Relaxed structures from a DFT study of the etch step (*N)2(*NH)SiF + Cl(g) → (*N)2SiClF + *NH• (Cl• breaking the Si-N back bond (to *NH), from the Si side) on β-Si3N4(0001) with 6.0 F and 6.0 NH per nm²

They can include metastable forms and reference structures, such as a clean host or a free molecule. Learned potentials proposed many of the starting structures, and made any amorphous part.

A slab (ClF9H27N60Si45, net moment 1 μB), relaxed in r2SCAN+rVV10 with the first 60 atoms held:
142
Lattice="13.1581 0 0 -6.5791 11.3953 0 0 0 25" pbc="T T F"
H 10.907 0.976 6
H 6.859 1.361 6
H 1.971 1.461 6
H 4.328 4.775 6
H 0.28 5.159 6
H 8.55 5.26 6
H -2.251 8.573 6
H 6.859 8.958 6
H 1.971 9.058 6
H 4.546 1.866 6.36
H -0.657 2.727 6.36
H 9.269 3.005 6.359
H -2.033 5.664 6.36
H 5.922 6.525 6.36
H 2.689 6.803 6.359
H 4.546 9.463 6.36
H -0.657 10.323 6.36
H -3.89 10.602 6.359
N 8.772 0 7.197
Si 10.487 0.212 7.197
Si 7.731 1.379 7.197
Si 1.52 2.207 7.197
N -0.203 2.392 7.197
N 4.609 2.426 7.197
N 8.752 2.779 7.197
N 2.193 3.798 7.197
Si 3.908 4.011 7.197
Si 1.152 5.177 7.197
Si 8.099 6.006 7.197
N -1.97 6.225 7.197
N 6.376 6.191 7.197
N 2.173 6.577 7.197
N -4.386 7.597 7.197
Si -2.672 7.809 7.197
Si 7.731 8.975 7.197
Si 1.52 9.804 7.197
N -0.203 9.989 7.197
N 4.609 10.023 7.197
N -4.406 10.375 7.197
N 4.386 0 8.649
N 10.985 1.02 8.649
N 1.97 1.372 8.649
N 6.783 1.406 8.649
Si 5.059 1.591 8.649
Si -1.152 2.42 8.649
Si 9.251 3.586 8.649
N -2.193 3.799 8.649
N 4.406 4.818 8.649
N 0.203 5.205 8.649
N 8.549 5.171 8.649
Si -1.52 5.389 8.649
Si 5.427 6.218 8.649
Si 2.672 7.384 8.649
N 4.386 7.597 8.649
N -2.173 8.617 8.649
N 1.97 8.969 8.649
N 6.782 9.003 8.649
Si 5.059 9.188 8.649
Si -1.152 10.017 8.649
Si -3.908 11.183 8.649
N 8.772 0.003 10.099
Si 10.489 0.205 10.096
Si 7.74 1.389 10.097
Si 1.507 2.21 10.096
N -0.22 2.385 10.106
N 4.619 2.412 10.106
N 8.756 2.797 10.104
N 2.191 3.797 10.098
Si 3.907 3.998 10.092
Si 1.156 5.183 10.096
Si 8.091 6.006 10.097
N -1.954 6.214 10.105
N 6.363 6.184 10.099
N 2.173 6.591 10.099
N -4.384 7.595 10.098
Si -2.668 7.796 10.096
Si 7.742 8.98 10.092
Si 1.51 9.812 10.092
N -0.22 9.985 10.106
N 4.621 10.016 10.099
N -4.4 10.392 10.106
N 10.957 1.02 11.545
N 1.985 1.401 11.544
N 6.801 1.383 11.545
N 4.368 4.823 11.531
N 0.217 5.177 11.543
N 8.563 5.194 11.544
N -2.207 8.616 11.543
N 1.994 8.999 11.531
N 6.796 8.967 11.531
Si 5.082 1.587 11.578
Si -1.165 2.409 11.582
Si 9.247 3.602 11.581
N -2.193 3.799 11.64
Si -1.504 5.386 11.582
Si 5.407 6.207 11.559
Si 2.671 7.407 11.559
N 4.385 7.596 11.628
Si 5.079 9.176 11.558
Si -1.165 10 11.577
Si -3.915 11.202 11.577
N 4.386 0 11.669
N 4.609 2.5 12.945
N 6.415 6.18 12.929
N 2.142 6.548 12.929
N -0.141 9.947 12.945
N 4.597 10.062 12.929
N -4.473 10.34 12.945
Si 10.474 0.204 12.992
Si 7.748 1.364 12.995
Si 1.529 2.229 12.996
N -0.155 2.37 12.96
N 8.726 2.74 12.958
Si 3.881 4.028 12.984
Si 1.162 5.171 12.991
Si 8.098 6.016 12.993
N -1.98 6.277 12.957
Si -2.696 7.807 12.994
Si 7.728 8.943 12.984
Si 1.547 9.817 12.984
N 2.191 3.804 13.125
N 8.767 7.592 13.126
N 2.197 11.393 13.126
H 4.678 1.997 13.822
H -0.645 2.627 13.824
H 9.257 2.993 13.799
H -2.013 5.709 13.812
H 5.939 6.334 13.809
H 2.511 6.884 13.81
H 4.704 9.573 13.809
H -0.611 10.137 13.821
H -4.066 10.646 13.82
F -2.239 8.672 14.249
F 10.976 0.952 14.287
F 6.77 1.33 14.251
F 2.046 1.401 14.253
F 4.354 4.867 14.251
F 0.259 5.228 14.283
F 8.496 5.208 14.287
F 6.764 8.934 14.25
F 2.038 8.988 14.251
Cl -2.14 3.821 15.22

A slab (ClF9H27N60Si45, net moment 1 μB), relaxed in r2SCAN+rVV10 with the first 60 atoms held:
142
Lattice="13.1581 0 0 -6.5791 11.3953 0 0 0 25" pbc="T T F"
H 10.907 0.976 6
H 6.859 1.361 6
H 1.971 1.461 6
H 4.328 4.775 6
H 0.28 5.159 6
H 8.55 5.26 6
H -2.251 8.573 6
H 6.859 8.958 6
H 1.971 9.058 6
H 4.546 1.866 6.36
H -0.657 2.727 6.36
H 9.269 3.005 6.359
H -2.033 5.664 6.36
H 5.922 6.525 6.36
H 2.689 6.803 6.359
H 4.546 9.463 6.36
H -0.657 10.323 6.36
H -3.89 10.602 6.359
N 8.772 0 7.197
Si 10.487 0.212 7.197
Si 7.731 1.379 7.197
Si 1.52 2.207 7.197
N -0.203 2.392 7.197
N 4.609 2.426 7.197
N 8.752 2.779 7.197
N 2.193 3.798 7.197
Si 3.908 4.011 7.197
Si 1.152 5.177 7.197
Si 8.099 6.006 7.197
N -1.97 6.225 7.197
N 6.376 6.191 7.197
N 2.173 6.577 7.197
N -4.386 7.597 7.197
Si -2.672 7.809 7.197
Si 7.731 8.975 7.197
Si 1.52 9.804 7.197
N -0.203 9.989 7.197
N 4.609 10.023 7.197
N -4.406 10.375 7.197
N 4.386 0 8.649
N 10.985 1.02 8.649
N 1.97 1.372 8.649
N 6.783 1.406 8.649
Si 5.059 1.591 8.649
Si -1.152 2.42 8.649
Si 9.251 3.586 8.649
N -2.193 3.799 8.649
N 4.406 4.818 8.649
N 0.203 5.205 8.649
N 8.549 5.171 8.649
Si -1.52 5.389 8.649
Si 5.427 6.218 8.649
Si 2.672 7.384 8.649
N 4.386 7.597 8.649
N -2.173 8.617 8.649
N 1.97 8.969 8.649
N 6.782 9.003 8.649
Si 5.059 9.188 8.649
Si -1.152 10.017 8.649
Si -3.908 11.183 8.649
N 8.773 0.003 10.098
Si 10.49 0.206 10.097
Si 7.74 1.388 10.097
Si 1.507 2.211 10.097
N -0.221 2.384 10.106
N 4.62 2.413 10.105
N 8.755 2.798 10.106
N 2.19 3.797 10.098
Si 3.906 3.998 10.092
Si 1.156 5.183 10.097
Si 8.092 6.007 10.097
N -1.955 6.213 10.106
N 6.364 6.183 10.098
N 2.173 6.591 10.098
N -4.384 7.595 10.097
Si -2.668 7.797 10.096
Si 7.742 8.98 10.092
Si 1.51 9.812 10.092
N -0.22 9.986 10.105
N 4.623 10.017 10.098
N -4.4 10.392 10.105
N 10.956 1.02 11.546
N 1.986 1.401 11.543
N 6.8 1.378 11.543
N 4.368 4.824 11.531
N 0.218 5.179 11.545
N 8.564 5.196 11.546
N -2.207 8.616 11.543
N 1.993 8.999 11.531
N 6.797 8.968 11.531
Si 5.08 1.587 11.578
Si -1.162 2.405 11.585
Si 9.243 3.602 11.585
N -2.193 3.798 11.647
Si -1.502 5.388 11.585
Si 5.407 6.207 11.557
Si 2.672 7.408 11.557
N 4.386 7.597 11.622
Si 5.079 9.176 11.557
Si -1.165 10 11.578
Si -3.915 11.203 11.578
N 4.386 0 11.669
N 4.613 2.502 12.944
N 6.413 6.184 12.927
N 2.148 6.548 12.927
N -0.14 9.948 12.944
N 4.596 10.059 12.927
N -4.473 10.341 12.944
Si 10.477 0.202 12.994
Si 7.745 1.36 12.995
Si 1.53 2.229 12.995
N -0.152 2.373 12.959
N 8.711 2.744 12.96
Si 3.883 4.029 12.984
Si 1.165 5.173 12.993
Si 8.095 6.02 12.994
N -1.98 6.279 12.959
Si -2.695 7.807 12.995
Si 7.727 8.944 12.984
Si 1.548 9.817 12.984
N 2.193 3.804 13.125
N 8.767 7.593 13.124
N 2.198 11.393 13.125
H 4.68 1.998 13.821
H -0.635 2.675 13.815
H 9.217 3.01 13.814
H -2.001 5.709 13.814
H 5.936 6.331 13.808
H 2.515 6.887 13.808
H 4.706 9.571 13.808
H -0.609 10.142 13.821
H -4.07 10.65 13.821
F 6.766 1.321 14.249
F 2.052 1.401 14.249
F -2.239 8.674 14.249
F 2.039 8.987 14.25
F 10.983 0.94 14.29
F 4.356 4.869 14.25
F 0.272 5.24 14.289
F 8.48 5.213 14.291
F 6.763 8.935 14.25
Cl 10.958 3.796 15.129

A slab (ClF9H27N60Si45, net moment 1 μB), relaxed in r2SCAN+rVV10 with the first 60 atoms held:
142
Lattice="13.1581 0 0 -6.5791 11.3953 0 0 0 25" pbc="T T F"
H 10.907 0.976 6
H 6.859 1.361 6
H 1.971 1.461 6
H 4.328 4.775 6
H 0.28 5.159 6
H 8.55 5.26 6
H -2.251 8.573 6
H 6.859 8.958 6
H 1.971 9.058 6
H 4.546 1.866 6.36
H -0.657 2.727 6.36
H 9.269 3.005 6.359
H -2.033 5.664 6.36
H 5.922 6.525 6.36
H 2.689 6.803 6.359
H 4.546 9.463 6.36
H -0.657 10.323 6.36
H -3.89 10.602 6.359
N 8.772 0 7.197
Si 10.487 0.212 7.197
Si 7.731 1.379 7.197
Si 1.52 2.207 7.197
N -0.203 2.392 7.197
N 4.609 2.426 7.197
N 8.752 2.779 7.197
N 2.193 3.798 7.197
Si 3.908 4.011 7.197
Si 1.152 5.177 7.197
Si 8.099 6.006 7.197
N -1.97 6.225 7.197
N 6.376 6.191 7.197
N 2.173 6.577 7.197
N -4.386 7.597 7.197
Si -2.672 7.809 7.197
Si 7.731 8.975 7.197
Si 1.52 9.804 7.197
N -0.203 9.989 7.197
N 4.609 10.023 7.197
N -4.406 10.375 7.197
N 4.386 0 8.649
N 10.985 1.02 8.649
N 1.97 1.372 8.649
N 6.783 1.406 8.649
Si 5.059 1.591 8.649
Si -1.152 2.42 8.649
Si 9.251 3.586 8.649
N -2.193 3.799 8.649
N 4.406 4.818 8.649
N 0.203 5.205 8.649
N 8.549 5.171 8.649
Si -1.52 5.389 8.649
Si 5.427 6.218 8.649
Si 2.672 7.384 8.649
N 4.386 7.597 8.649
N -2.173 8.617 8.649
N 1.97 8.969 8.649
N 6.782 9.003 8.649
Si 5.059 9.188 8.649
Si -1.152 10.017 8.649
Si -3.908 11.183 8.649
N 8.772 0.003 10.099
Si 10.489 0.205 10.095
Si 7.74 1.39 10.096
Si 1.507 2.21 10.096
N -0.22 2.384 10.105
N 4.62 2.413 10.106
N 8.756 2.796 10.104
N 2.191 3.797 10.099
Si 3.907 3.998 10.092
Si 1.156 5.183 10.096
Si 8.091 6.006 10.096
N -1.954 6.214 10.105
N 6.362 6.184 10.099
N 2.173 6.591 10.1
N -4.384 7.595 10.099
Si -2.668 7.796 10.095
Si 7.742 8.98 10.092
Si 1.509 9.811 10.092
N -0.22 9.985 10.106
N 4.622 10.015 10.099
N -4.401 10.392 10.106
N 10.956 1.02 11.543
N 1.984 1.401 11.545
N 6.801 1.384 11.544
N 4.368 4.823 11.532
N 0.216 5.176 11.543
N 8.563 5.193 11.543
N -2.207 8.616 11.543
N 1.995 8.999 11.531
N 6.796 8.966 11.532
Si 5.081 1.588 11.578
Si -1.165 2.41 11.58
Si 9.248 3.601 11.579
N -2.192 3.799 11.639
Si -1.505 5.385 11.581
Si 5.408 6.206 11.56
Si 2.671 7.406 11.56
N 4.386 7.596 11.632
Si 5.079 9.177 11.56
Si -1.166 10 11.577
Si -3.915 11.202 11.577
N 4.386 0 11.669
N 4.608 2.5 12.945
N 6.418 6.177 12.931
N 2.139 6.548 12.93
N -0.141 9.947 12.944
N 4.599 10.066 12.93
N -4.473 10.339 12.945
Si 10.473 0.207 12.99
Si 7.747 1.363 12.995
Si 1.528 2.228 12.996
N -0.156 2.369 12.959
N 8.728 2.738 12.957
Si 3.88 4.029 12.984
Si 1.16 5.17 12.99
Si 8.102 6.015 12.992
N -1.982 6.277 12.957
Si -2.695 7.807 12.993
Si 7.728 8.943 12.984
Si 1.547 9.817 12.984
N 2.19 3.803 13.125
N 8.768 7.591 13.127
N 2.196 11.393 13.126
H 4.671 1.995 13.821
H -0.647 2.62 13.823
H 9.261 2.986 13.795
H -2.018 5.707 13.81
H 5.943 6.338 13.81
H 2.514 6.88 13.81
H 4.7 9.575 13.81
H -0.611 10.137 13.821
H -4.064 10.644 13.82
F -2.239 8.674 14.248
F 6.764 8.932 14.25
F 10.968 0.966 14.282
F 6.77 1.331 14.251
F 2.046 1.398 14.252
F 4.353 4.868 14.25
F 0.255 5.223 14.281
F 8.51 5.203 14.282
F 2.039 8.988 14.251
Cl -2.092 3.85 15.276

A slab (ClF9H27N60Si45, net moment 1 μB), relaxed in r2SCAN+rVV10 with the first 60 atoms held:
142
Lattice="13.1581 0 0 -6.5791 11.3953 0 0 0 25" pbc="T T F"
H 10.907 0.976 6
H 6.859 1.361 6
H 1.971 1.461 6
H 4.328 4.775 6
H 0.28 5.159 6
H 8.55 5.26 6
H -2.251 8.573 6
H 6.859 8.958 6
H 1.971 9.058 6
H 4.546 1.866 6.36
H -0.657 2.727 6.36
H 9.269 3.005 6.359
H -2.033 5.664 6.36
H 5.922 6.525 6.36
H 2.689 6.803 6.359
H 4.546 9.463 6.36
H -0.657 10.323 6.36
H -3.89 10.602 6.359
N 8.772 0 7.197
Si 10.487 0.212 7.197
Si 7.731 1.379 7.197
Si 1.52 2.207 7.197
N -0.203 2.392 7.197
N 4.609 2.426 7.197
N 8.752 2.779 7.197
N 2.193 3.798 7.197
Si 3.908 4.011 7.197
Si 1.152 5.177 7.197
Si 8.099 6.006 7.197
N -1.97 6.225 7.197
N 6.376 6.191 7.197
N 2.173 6.577 7.197
N -4.386 7.597 7.197
Si -2.672 7.809 7.197
Si 7.731 8.975 7.197
Si 1.52 9.804 7.197
N -0.203 9.989 7.197
N 4.609 10.023 7.197
N -4.406 10.375 7.197
N 4.386 0 8.649
N 10.985 1.02 8.649
N 1.97 1.372 8.649
N 6.783 1.406 8.649
Si 5.059 1.591 8.649
Si -1.152 2.42 8.649
Si 9.251 3.586 8.649
N -2.193 3.799 8.649
N 4.406 4.818 8.649
N 0.203 5.205 8.649
N 8.549 5.171 8.649
Si -1.52 5.389 8.649
Si 5.427 6.218 8.649
Si 2.672 7.384 8.649
N 4.386 7.597 8.649
N -2.173 8.617 8.649
N 1.97 8.969 8.649
N 6.782 9.003 8.649
Si 5.059 9.188 8.649
Si -1.152 10.017 8.649
Si -3.908 11.183 8.649
Si 10.5 0.193 10.087
Si 7.749 1.373 10.084
Si 1.504 2.19 10.127
N -0.222 2.396 10.086
N 4.629 2.426 10.1
N 8.757 2.789 10.099
N 2.193 3.78 10.116
Si 3.908 4.004 10.095
Si 1.165 5.166 10.09
Si 8.087 6.015 10.089
N -1.942 6.223 10.108
N 6.359 6.189 10.103
N 2.168 6.585 10.103
N -4.383 7.599 10.102
Si -2.667 7.808 10.095
Si 7.743 8.988 10.094
Si 1.509 9.801 10.095
N -0.217 9.987 10.103
N 4.63 10.01 10.108
N -4.395 10.393 10.108
N 2.208 11.386 10.099
N 10.975 1.027 11.533
N 6.813 1.338 11.519
Si -1.195 2.43 11.508
N 4.337 4.862 11.525
N 0.222 5.117 11.548
N 8.569 5.199 11.531
N -2.209 8.64 11.535
N 1.988 8.981 11.537
N 6.797 8.965 11.539
N 1.912 1.366 11.589
Si 5.108 1.615 11.565
Si 9.223 3.604 11.565
Si -1.498 5.395 11.572
Si 5.412 6.214 11.568
Si 2.664 7.387 11.574
Si 5.083 9.191 11.581
Si -1.166 10.026 11.571
Si -3.911 11.204 11.586
N 4.391 0.032 11.668
N 10.948 3.812 11.654
N 4.382 7.607 11.679
N -0.111 2.57 12.867
N 4.818 2.62 12.914
N 8.684 2.736 12.935
N 6.437 6.153 12.939
N -1.947 6.311 12.942
N 2.107 6.507 12.939
N -0.146 9.954 12.946
N -4.44 10.307 12.946
Si 10.458 0.239 12.98
Si 7.729 1.337 12.972
Si 3.918 4.043 12.987
Si 1.185 5.086 12.993
Si 8.122 6.011 12.982
Si -2.691 7.837 12.98
Si 7.735 8.937 12.985
Si 1.54 9.805 12.979
N 4.63 10.118 12.953
N -4.38 7.584 13.131
N 2.196 11.382 13.115
Si 1.64 2.097 13.18
N 2.232 3.741 13.207
H -0.567 2.974 13.682
H 4.806 2.081 13.771
H 9.115 3.025 13.805
H -1.872 5.815 13.821
H 5.966 6.364 13.81
H 2.542 6.798 13.807
H 4.677 9.604 13.824
H -0.608 10.206 13.811
H -4.031 10.625 13.817
F 2.894 1.337 13.93
F 10.86 1.156 14.212
F 4.352 4.929 14.244
F 0.191 5.08 14.246
F 8.62 5.181 14.247
F 2.042 8.981 14.247
F 6.789 1.298 14.257
F -2.226 8.659 14.261
F 6.77 8.911 14.252
Cl 0.509 1.191 14.896
